Crystal	Space group	System	Functional	Remark	Result
NbFePd14	P4/mmm	-	GGA-PBEsol	-	cell length a 5.501 angstrom; unit-cell edge length c 7.687 angstrom
AuAg2Sn	#123	Mg-for-Ag substitution (MgAg), site fraction 1/16	r²SCAN	-	average DOS within approximately ±0.4 eV of the Fermi level 0.285 states/eV per atom
Ni2Zn2Ge	P-3m1	-	rev-vdW-DF2	-	average DOS within approximately ±0.2 eV of the Fermi level 0.437 states/eV per atom
SrRhCoO6	#149	neutral O monovacancy (VO), pure-element reservoirs, 27-atom supercell	GGA-PBEsol	doubtful	E_f 1.39 eV